DFT results

Compound & Symmetry & Case & Theory & Remark & Result \\
\hline
reactant complex of the gas-phase abstraction Mo((CH3)3CN)2Cl2 + SiCl3 → Mo((CH3)3CN)2Cl + SiCl4 & - & spin doublet & ωB97X-D3(BJ) & - & spin density summed over the first reactant's atoms 0.43 \\
a (111) superlattice of rock-salt SrO and BaO & - & 2 and 2 cation planes in turn, stress-free, space group R-3m, pseudocubic axes a ≤ b ≤ c, single domain at 0 K and fixed strain & DFT-LDA & not checked against measurements & out-of-plane dielectric constant between fields of ±1 MV/cm 33.1; ΔP$_{⊥}$ at an out-of-plane field of 1 MV/cm 2.84 μC/cm²; energy storage density at 1 MV/cm perpendicular to the layers 1.41 J/cm³ \\
hydroxylated hexagonal La$_{2}$O$_{3}$(0001) with a surface OH concentration of 10.0 × 10¹⁴ cm⁻² & - & reaction O-La(C5H5)2* + H2O → O-La(C5H5)(OH)* + CpH (co-reactant's ligand exchange; following O-H* + LaCp3 → O-La(C5H5)2* + CpH; the grafted La is bonded to one O and two OH of the surface), periodic surface cell, 1.20 nm² & transition-state theory on rev-vdW-DF2//r2SCAN+rVV10 & r2SCAN+rVV10 missed its lab check on barriers; the barrier may be largely the molecule's release from another site; the products lie above the transition state; the reference surface relaxed to a lower form; the surface rearranged as it relaxed & log10(k/s⁻¹) from the adsorbed state at 400 °C 8.2 \\
reaction Ru(dmpd)2* → Ru(CH3C(CH)CHC(CH2)CH3)(dmpd)* + H* on Ru(0001) precovered with 10.1 H per nm² & - & 1.59 nm² cell, dmpd: 2,4-dimethylpentadienyl & harmonic transition-state theory on optB88-vdW//rev-vdW-DF2 & the same calculation in rev-vdW-DF2 missed its lab check on clean surfaces' barriers; the search may have missed a lower arrangement of the layer; may be too fast, as any rise to the separated fragments isn't counted & log10(k$_{f}$/s⁻¹) at 200 °C 10.6; log10(k$_{f}$/s⁻¹) at 300 °C 11.1; log10(k$_{f}$/s⁻¹) at 400 °C 11.4 \\
bare zinc-blende ZnS(110) & - & C atom (bonded to H, N and C; one of 2 alike) of intact adsorbed pyridine, coverage 0.82 × 10¹⁴ cm⁻² & r2SCAN ΔSCF on r2SCAN+rVV10 geometries & not checked against measurements & initial-state part of the C 1s shift (relative to C bonded to H, N and C in gaseous pyridine) 1.66 eV \\
HfC & Fm$\bar{3}$m & iridium-for-hafnium substitution & r2SCAN meta-GGA & not checked against measurements & dissolution energy of Ir with elemental bulk Ir and Hf as reference states 4.66 eV \\
amorphous SiO$_{2}$ with 4.1 OH/nm² & - & band of the bend of OH bonded to Si (the higher in wavenumber of 2 such; one mode per cell) at the reacting site before the step O-H* + O-Ru(EtCp)* → (O)2Ru* + EtCpH (earlier: Ru(EtCp)(dmpd) binds at O-H and loses dmpd as Hdmpd; dmpd = 2,4-dimethylpentadienyl), supercell cross-section 1.5 nm² & rev-vdW-DF2 & such values missed their lab check in r2SCAN+rVV10; one small patch, and a learned potential made the glass & vibrational frequency in the harmonic approximation 1149 cm^-1 \\
4H-SiC & P6$_{3}$mc & chlorine-for-carbon substitution next to a carbon-on-silicon antisite, 4H polytype, charge +2, spin 1/2, on the hexagonal site of Si and the quasi-cubic site of C, about Cs symmetry, nucleus: Si with 4 C at 1.90 to 1.98 Å, 3.2 Å from the atom with the most spin & DD-PBE0 on HSE06 geometries & the isotropic part lacks core polarization & isotropic hyperfine constant a(²⁹Si) -119 MHz; ²⁹Si anisotropic hyperfine parameter b (with A∥ = a + 2b) -5.96 MHz \\
amorphous In-Ga-Zn oxide (In:Ga:Zn = 2:1:3) & - & O atom (bonded to 1 In, 1 Ga and 1 Zn; to 2 In, 1 Ga and 1 Zn without the defect; 2.83 Å from the defect) at an O vacancy (charge +2; the missing O was bonded to 1 Ga and 3 Zn; nearest metals Zn at 2.3 Å, Zn at 2.4 Å, Zn at 2.6 Å, Ga at 3.0 Å and Zn at 3.4 Å) & r2SCAN meta-GGA & such values missed their lab check; a learned potential made the glass & ¹⁷O quadrupolar coupling constant C_Q 5.27 MHz; EFG tensor asymmetry 0.57 \\
zinc-blende SiGe & F-43m & Ag on Si's site, an ordered alloy, charge -1, spin 1, about C3v symmetry, nucleus: Ge with 4 Si at 2.40 to 2.41 Å, 6.05 Å from the atom with the most spin, mean of 6 alike & HSE06 hybrid DFT & the ground state is unsure & Voronoi spin population of the atom 0.032 electrons; s-projected spin magnetization within the atom's PAW sphere 0.003 electrons; p-projected spin magnetization within the atom's PAW sphere 0.018 electrons; integrated d spin density inside the atomic PAW sphere 0.001 electrons \\
AlTi$_{2}$C & P6$_{3}$/mmc & palladium-for-titanium substitution & PBEsol on r2SCAN geometries & not checked against measurements & dissolution energy of Pd with elemental bulk Pd and Ti as reference states 2.11 eV \\
hexagonal GaN & - & tantalum interstitial defect, charge state +3 & HSE06 hybrid DFT & rough, as a distortion around the defect is nearly unstable & on-site force constant of Ta along the softest direction 17.1 eV/Å²; on-site force constant of Ta along the intermediate principal axis 32.2 eV/Å²; Ta self-force constant along the stiffest principal axis 44.4 eV/Å² \\